Calculated properties

Formula  Case  Theory  Remark  ⁹¹Zr dipolar hyperfine term T (A∥ = a_iso + 2T) [MHz]
monoclinic ZrO2  platinum substitutional on zirconium, charge -3, spin 1/2, about C1 symmetry, nucleus: Zr with 7 O at 2.08 to 2.31 Å and 1 Pt at 2.79 Å, 2.79 Å from the atom with the most spin  r2SCAN on HSE06 geometries  hardly checked against measurements for such a metal; this charge is never the stable one; the isotropic part lacks core polarization; in a test radical the isotropic part was over 25% off the all-electron value  -0.48